DFT results

With r2SCAN meta-GGA, we obtain for tantalum silicide (Ta₃Si) (space group I4̄, No. 82) a volume per atom of 16.8 Å³/atom.